DFT results

PBEsol on HSE06 bands + SOC predicts that antifluorite Be2C has an isotropic average of the electron mobility at T = 300 K of 2195 cm² V⁻¹ s⁻¹, an electron mobility μe in the loading direction at T = 300 K of 2195 cm² V⁻¹ s⁻¹, an average μe perpendicular to the stress direction at T = 300 K of 2195 cm² V⁻¹ s⁻¹, a μh (300 K, directional average) of 898.8 cm² V⁻¹ s⁻¹, a 300 K mobility of holes in the loading direction of 898.8 cm² V⁻¹ s⁻¹ and a 300 K mobility of holes averaged over directions perpendicular to the stress of 898.8 cm² V⁻¹ s⁻¹.
PBEsol on HSE06 bands + SOC predicts that perovskite KMgH3 (-2.25% uniaxial deformation along [111]) has an isotropic average of the electron mobility at T = 300 K of 975.3 cm² V⁻¹ s⁻¹, an electron mobility μe in the loading direction at T = 300 K of 1035 cm² V⁻¹ s⁻¹, an average μe perpendicular to the stress direction at T = 300 K of 945.6 cm² V⁻¹ s⁻¹, a μh (300 K, directional average) of 220.2 cm² V⁻¹ s⁻¹, a 300 K mobility of holes in the loading direction of 229.0 cm² V⁻¹ s⁻¹ and a 300 K mobility of holes averaged over directions perpendicular to the stress of 215.7 cm² V⁻¹ s⁻¹.